{"compound": "Co₃PdNi₄", "space_group": "Pm", "system": "Fe_{Co} (next to 6 Co, 5 Ni and 1 Pd), 1/12 substitution", "method": "HISS", "remark": "doubtful: the cells may be in different spin or electronic states, so their differences needn't come from the stated change", "density of states within about 0.4 eV of the Fermi level [states/eV per atom]": 0.210, "spin polarisation near the Fermi level [%]": -3.18, "net spin moment of the cell [μB]": 38.43, "largest spin moment on one atom [μB]": 3.350}